{"compound": "1L MgCl2 on 1L PtSe2 in parallel orientation with AbC BcA registry", "system": "stacking listed bottom to top, anions in uppercase, layers strained to a common in-plane lattice constant", "method": "r²SCAN+rVV10", "remark": "not checked against measurements", "energy relative to AbC AbC stacking [meV per unit cell]": -3.77, "interlayer spacing between the facing atomic planes [Å]": 3.213, "electrostatic potential step (vacuum above minus below) [mV]": 132.8, "interlayer shear mode of rigid layers [cm-1]": 17.6, "interlayer breathing mode of rigid layers [cm-1]": 34.6, "electron transfer from the lower layer to the upper [×10¹² cm⁻²]": -3.38}